Calculated properties

crystal & space group & system & experiment & method & remark & result \\
\hline
SiGe & P-6m2 & (0001) biaxial strain, ε = -0.8% & - & r²SCAN & doubtful & mean electronic relative permittivity 12.69 \\
SnTiS4 & I-4 & - & - & DFT-LDA & doubtful & mean electronic relative permittivity 8.282 \\
TlF & Pm-3m & - & TlF (Pbcm): refractive index = 2.055 (at 589 nm) & GGA-PBEsol & - & mean electronic relative permittivity 5.942; long-wavelength refractive index (mean over directions) 2.438; birefringence (extraordinary less ordinary index) 0.000 \\
ZrO2 & P42/nmc & - & electronic permittivity = 4.9 (tetragonal, orientation average) & GGA-PBE & - & mean electronic relative permittivity 5.519 \\
Al2Ga3InP6 & P3m1 & - & - & GGA-PBEsol & doubtful & mean electronic relative permittivity 9.812; long-wavelength refractive index (mean over directions) 3.132 \\
ScBiSe2Te & R3m & - & - & PBE+D3(BJ) & doubtful & mean electronic relative permittivity 16.75; long-wavelength refractive index (mean over directions) 4.092 \\
Be2CdN2 & P-3m1 & - & - & DFT-LDA & - & mean electronic relative permittivity 7.519; long-wavelength refractive index (mean over directions) 2.742 \\
rhombohedral CsGeCl3 & R3m & -1.5% biaxial strain in the (0001) plane & - & GGA-PBE & doubtful & mean electronic relative permittivity 3.792; long-wavelength refractive index (mean over directions) 1.947 \\
CsNaSe & F-43m & - & - & r²SCAN & - & mean electronic relative permittivity 3.507 \\
In2Sc2YN5 & Immm & (001)-plane biaxial strain: +1.6%, cell clamped out of plane & - & GGA-PBE & doubtful & mean electronic relative permittivity 10.58; long-wavelength refractive index (mean over directions) 3.252 \\
AgHF2 & R-3m & on the lattice of NaHF2 & - & GGA-PBEsol & doubtful & mean electronic relative permittivity 2.696 \\
layered hexagonal AlN & P63/mmc & started as P63/mmc & AlN (P63mc): electronic permittivity = 4.6, refractive index = 2.1 & GGA-PBE & - & mean electronic relative permittivity 4.665; long-wavelength refractive index (mean over directions) 2.160; birefringence (extraordinary less ordinary index) 0.113 \\
InGaSe2 & Pmn21 & - & - & GGA-PBEsol & doubtful & mean electronic relative permittivity 13.85; long-wavelength refractive index (mean over directions) 3.722 \\
RbBr & Pm-3m & - & RbBr (Fm-3m): refractive index = 1.553 (single crystal, at 589 nm, 298 K); RbBr (phase not stated): electronic permittivity = 2.34 (squared refractive index extrapolated from visible to infinite wavelength) & DFT-LDA & - & mean electronic relative permittivity 3.169; long-wavelength refractive index (mean over directions) 1.780; birefringence (extraordinary less ordinary index) 0.000 \\
matlockite-type BiOI & - & - & - & PBE+D3 & - & mean electronic relative permittivity 7.990; long-wavelength refractive index (mean over directions) 2.827 \\
SnAgNaBaSe4 & C2 & at 4 GPa & - & GGA-PBE & doubtful & mean electronic relative permittivity 7.372; long-wavelength refractive index (mean over directions) 2.715 \\